First-principles data

Within DFT (r2SCAN), Sc2Fe3Si (10-12) (P6_3/mmc) (top layer Sc, then 2 Fe, Sc and Fe) is found to have an E_vac − EF of 3.32 eV.
Within r²SCAN+rVV10 with HSE06 band edges, V_H in Cd(CH4N2S)2(SCN)2·2H2O (P-1) (site 2i at 0.07 0.38 0.34, in equilibrium with the phases into which the crystal would decompose) (remark: further charges may be stable) is found to have an energy of formation for net charge +1 with the electron chemical potential at the VBM of 1.66 eV, an energy of formation for net charge 0 with the electron chemical potential at the VBM of 2.08 eV and an energy of formation for net charge -1 with the electron chemical potential at the VBM of 3.54 eV.